formula	symmetry	system	functional	remark	result
Mg and Si co-doped wurtzite GaN (16.7% and 16.7% of cation sites, respectively)	-	ε = -2% (biaxial), (0001) film, Ga32Mg8Si8N48 SQS supercell, collective wurtzite-to-wurtzite inversion via the layered-hexagonal geometry	GGA-PBEsol	the same calculation in r2SCAN+rVV10 missed its lab check; real films switch at far lower fields	intrinsic coercive field from the path's steepest slope (forward) 50.2 MV/cm; intrinsic coercive field from the path's steepest slope (backward) 50.6 MV/cm
boron monoarsenide	No. 216	under uniaxial tension along [211], all other stress components relaxed	RPBE	the same calculation in r2SCAN missed its lab check	ideal tensile strength (first peak of the true stress) 26.1 GPa
amorphous In-Ga oxide (In:Ga = 1:5)	-	O atom (bonded to 1 In and 2 Ga at 1.85 to 2.07 Å), defect-free, quenched sample 6	HSE06 on r2SCAN geometries	such values missed their lab check; a learned potential made the glass	quadrupole coupling C_Q of ¹⁷O 6.09 MHz
reaction Ni(CO)4* → Ni(CO)3* + CO* on Al/Ni-terminated NiAl(110) precovered with 4.3 C2H5 per nm²	-	A = 0.94 nm²	harmonic transition-state theory on optB88-vdW//rev-vdW-DF2	the same calculation in rev-vdW-DF2 missed its lab check on clean surfaces' barriers; the layer rearranges into a higher form than its reference, and a lower one may exist; may be too fast, as any rise to the separated fragments isn't counted	log10 of the forward rate constant in s⁻¹ (200 °C) 10.9; log10 of the forward rate constant in s⁻¹ (300 °C) 11.2; log10 of the forward rate constant in s⁻¹ (400 °C) 11.3
amorphous mixed oxide of indium, gallium and zinc in the atomic proportions 2:3:1	-	O atom (neighbours Ga at 1.86 Å (which has 4 O), In at 2.12 Å (6 O), In at 2.30 Å (6 O), Zn at 2.39 Å (5 O)), melt-quench model no. 4, without defects, 1 eV smearing, energy calibration from the experimental ZnO peak position	r2SCAN with half a core hole	such values missed their lab check; a learned potential made the glass	onset of the O K-edge absorption (where the cross-section reaches 0.25 Mb) 531.86 eV; centroid of the O K-edge absorption (over 528 to 548 eV) 538.58 eV; peak energy of the O K-edge absorption (1st of 3 peaks) 535.4 eV; peak energy of the O K-edge absorption (2nd of 3 peaks) 537.7 eV; peak energy of the O K-edge absorption (3rd of 3 peaks) 540.6 eV
an O vacancy with added H near the interface of Al2O3 on cation-terminated In0.5Ga0.5As(001)	-	0.1 Å into the In0.5Ga0.5As from interface 1, the upper cation-terminated (001) face of In0.5Ga0.5As against Al2O3	r²SCAN	one site in one model; the passivant doesn't stay bonded at the defect; not checked against measurements	binding energy (positive if bound) relative to interstitial H 4.4 Å into the amorphous Al2O3 (Fermi level at the VBM of In0.5Ga0.5As) -1.01 eV; binding energy (positive if bound) relative to interstitial H 4.4 Å into the amorphous Al2O3 (Fermi level at mid-gap of In0.5Ga0.5As) -1.01 eV; binding energy (positive if bound) relative to interstitial H 4.4 Å into the amorphous Al2O3 (Fermi level at the CBM of In0.5Ga0.5As) -1.01 eV
the aqueous cleavage of the W-O bond of WO2(OH)-OWO2OH (a cluster model of WO3) by H2PO4⁻	-	3 further explicit waters, etchant at 1 mol/L, a path on which the metal first binds the new group	ωB97M-V/C-PCM//B3LYP-D4	this method missed its lab check; the metal has fewer neighbors than in many solids, so may react far more easily than its film; the metal may hold too few waters; ωB97M-V's barriers on metals are below measured ones; forms with a further bridge, which can be much lower, were left out	Gibbs energy barrier at 25 °C (largest rise from the reactants or any minimum reached first) 31.6 kJ/mol; log10 of the Eyring rate per bond in s⁻¹ (25 °C, 1 mol/L of etchant) 7.3
amorphous In-Zn oxide (In:Zn = 1:2)	-	O atom (bonded to 4 Zn; 2.76 Å from the defect) at interstitial H (charge -1; as H on metal; nearest metals In at 1.8 Å, Zn at 1.9 Å, Zn at 2.1 Å, In at 2.9 Å and In at 2.9 Å)	HSE06 on r2SCAN geometries	such values missed their lab check; a learned potential made the glass; usually not the lowest form at this charge	quadrupole coupling C_Q of ¹⁷O -2.12 MHz
Y,H-codoped t-ZrO2 (P42/nmc) with 6.25% Y on the cation sublattice and 3.12% H on the anion sublattice	-	zero stress, one Zr30Y2O62H2 special quasirandom structure (SQS)	r2SCAN+rVV10	-	effective coordination number of Y 7.7; mean bond length of Y 2.300 Å; effective coordination number of Zr 6.7; mean bond length of Zr 2.154 Å; effective coordination number of O 3.4; mean bond length of O 2.162 Å
wurtzite AlN	P63mc	B on Al's site next to B on Al's site, charge +1, spin 1/2, about C1 symmetry, nucleus: B with 4 N at 1.60 to 1.66 Å, part of the defect, 1.6 Å from the atom with the most spin	HSE06	in a test radical the isotropic part was over 25% off the all-electron value	principal ¹¹B hyperfine value (smallest in size) -17.7 MHz; principal ¹¹B hyperfine value (middle in size) -24.9 MHz; principal ¹¹B hyperfine value (largest in size) -26.2 MHz; core-polarization part of the isotropic ¹¹B hyperfine coupling 2.12 MHz
the reaction AlCpI2* → AlCpI* + I* on Al/Rh-terminated RhAl(110)	-	-	r2SCAN+rVV10//rev-vdW-DF2	the same calculation in rev-vdW-DF2 missed its lab check	energy of the transition state relative to the gas-phase reactant -3.28 eV
slab model of the orthorhombic Pca21 ZrO2 (100) surface (free-standing, 6 cation layers)	-	polar c axis, 1×2 surface cell (51 Å²), unpassivated, 2 Sc_Zr + 1 V_O per cell, Sc in the surface cation layer	r2SCAN on r2SCAN+rVV10 geometries	the same calculation in r2SCAN+rVV10 missed its lab check; the doped film is only metastable; includes a rearrangement of a face with the dopants in the middle	segregation energy from the film's middle (negative if favorable) -0.497 eV per Sc
aqueous conversion of [Zn(C3H4N2)2(OH)(H2O)2]⁺ (trigonal bipyramidal, singlet, ligand bound by 2 ring N, protonated at ring N ×2) to [Zn(C3H3N2)(C3H4N2)(H2O)3]⁺ (trigonal bipyramidal, singlet, ligand bound by 2 ring N, protonated at ring N)	-	balanced by liquid water; ligand, in any protonation state: pyrazole	PBE0-D3(BJ)/SMD//B3LYP-D4 with no outer waters	not checked against measurements	standard Gibbs energy change at 25 °C -0.8 kJ/mol
α-quartz silicon(IV) oxide	-	nearest-neighbor B_Si–Hf_Si pair, charge 0, spin 1/2, about C1 symmetry, nucleus: Si with 4 O at 1.61 to 1.63 Å, 3.89 Å from the atom with the most spin	HSE06	the isotropic part lacks core polarization	isotropic ²⁹Si hyperfine coupling a 1.41 MHz; axial ²⁹Si hyperfine coupling b (A∥ = a + 2b) -0.16 MHz
zinc-blende GaP	F-43m	Mg on Ga's site next to N on P's site, charge -1, C3v symmetry, local vibrational mode: the highest of 3, 2-fold degenerate	RPBE at r2SCAN's lattice	-	harmonic wavenumber (64-site cell, one k-point) 506 cm-1
the reaction Ru(C6H6)(chd)* → Ru(chd)* + C6H6* on Ru(10-15)	-	chd: 1,3-cyclohexadiene	harmonic transition-state theory on r2SCAN+rVV10//rev-vdW-DF2	the same calculation in rev-vdW-DF2 missed its lab check on barriers; an adsorbate's ring lies on the surface, and has nearly left its metal; no saddle, as the path falls straight to the products	log10 of the forward rate constant in s⁻¹ (200 °C) 11.1; log10 of the forward rate constant in s⁻¹ (300 °C) 11.5; log10 of the forward rate constant in s⁻¹ (400 °C) 11.8
amorphous-phase Ga2O3	-	O atom (bonded to 3 Ga; 2.23 Å from the defect) at an O vacancy (charge +2; the missing O was bonded to 3 Ga; nearest metals Ga at 1.6 Å, Ga at 2.0 Å, Ga at 2.1 Å, Ga at 3.6 Å and Ga at 3.6 Å)	LAK on r2SCAN geometries	such values missed their lab check; a learned potential made the glass; includes a lasting rearrangement of the glass	quadrupole coupling C_Q of ¹⁷O 6.02 MHz
Ge(111) surface with each top-layer Ge bonded to one Cl, after 21.7 O/nm² are adsorbed	-	cell area 1.25 nm²	HSE06//r2SCAN+rVV10	a rebuilt layer, which a real surface needn't reach; r2SCAN+rVV10 missed its lab check on level shifts	highest occupied level of the slab's upper half (relative to vacuum) -6.60 eV; lowest unoccupied level of the slab's upper half (relative to vacuum) -3.92 eV
aminated monoclinic HfO2(001), with 3.8 bridging NH2 and 3.8 bridging OH per nm²	-	band of the antisymmetric Hf-O stretch of OH bonded to two Hf (mixed with the antisymmetric Hf-N stretch of NH bonded to three Hf; one mode per cell) at the reacting site after the step N-H* + HfCl4 → N-HfCl3* + HCl, 1.1 nm² cell	r2SCAN+rVV10	such values missed their lab check in r2SCAN+rVV10; the product may have lower forms; less sure, as it couples to atoms that were held	harmonic wavenumber 607 cm-1
Ta4N5	No. 87	one B atom captured by the N monovacancy, the lowest of the inequivalent N sites, B coordinated by 5 Ta, vacancy formation included, B referenced to α-rhombohedral B, removed N to the pure element	r2SCAN+rVV10 on rescaled r2SCAN geometries	not checked against measurements	solution energy (without zero-point energy) 2.13 eV
breaking of the silicon-silicon bond in Si(SiH3)F2-SiH3 (a molecular model of silicon) by the HF2⁻ ion in water	-	2 added explicit waters, c(etchant) = 1 mol/L, along the associative path	PBE0-D3(BJ)/SMD//B3LYP-D4	this method missed its lab check	Gibbs energy of the reactant complex relative to the separated reactants (25 °C) 28.0 kJ/mol; Gibbs energy of the first intermediate relative to the separated reactants (adduct, 25 °C) 2.5 kJ/mol; Gibbs energy of the second transition state relative to the separated reactants (Si-Si breaks, 25 °C) 64.8 kJ/mol; Gibbs energy of the second intermediate relative to the separated reactants (with the bond broken and a new group on the center, 25 °C) 61.9 kJ/mol; Gibbs energy of the product complex relative to the separated reactants (25 °C) -112.6 kJ/mol
interstitial O near the interface of orthorhombic Hf0.5Zr0.5O2(100) on amorphous SiO2	-	1.2 Å into the amorphous SiO2 from interface 1, bonded to 1 O + 1 Si at charge +2, bonded to 1 Hf + 1 Si at charge -2	HSE06	one site in one model; a metastable level; this method missed its lab check	transition level above valence band of orthorhombic Hf0.5Zr0.5O2 (0/-1) 2.74 eV; transition level below conduction band of orthorhombic Hf0.5Zr0.5O2 (0/-1) 2.82 eV; transition level above valence band of amorphous SiO2 (0/-1) 3.28 eV; transition level below conduction band of amorphous SiO2 (0/-1) 4.19 eV
PbTiO3 with the perovskite structure	-	(110) film at -2% biaxial strain, space group Pm, pseudocubic axes a ≤ b, single domain at 0 K and fixed strain	GGA-PBEsol	the same calculation in r2SCAN+rVV10 missed its lab check; the cell is polar, so this may be a frozen ferroelectric's response; r2SCAN+rVV10 missed a lab check of how strain shifts anatase's soft mode	polarization induced by 1 MV/cm (normal to the film, in the softer sense) 7.37 μC/cm²; energy density stored at 1 MV/cm (normal to the film, in the softer sense) 3.92 J/cm³
cubic Y2O3	Ia-3	Fe on Y's site, charge +1, spin 2, on the Y site with 6 O at a mean 2.28 Å, about Ci symmetry, nucleus: O with 1 Fe at 1.94 Å and 3 Y at 2.39 to 2.42 Å, 1.94 Å from the atom with the most spin, mean of 2 alike	HSE06	-	principal ¹⁷O hyperfine value (smallest in size) 2.98 MHz; principal ¹⁷O hyperfine value (middle in size) -7.65 MHz; principal ¹⁷O hyperfine value (largest in size) -8.96 MHz; core-polarization part of the isotropic ¹⁷O hyperfine coupling -0.10 MHz